DFT results

Calculations on AgScTe2 (space group #164) with r²SCAN yield an incompressibility of 56 GPa.